{"compound": "BaLa2SiN4", "space_group": "I-42d", "method": "r2SCAN meta-GGA", "remark": "without LO-TO splitting", "highest Γ-point phonon frequency [cm^-1]": 681}
{"compound": "Ba2BeF6", "space_group": "Fm-3m", "method": "HSE06 hybrid DFT", "remark": "without LO-TO splitting", "highest Γ-point phonon frequency [cm^-1]": 500}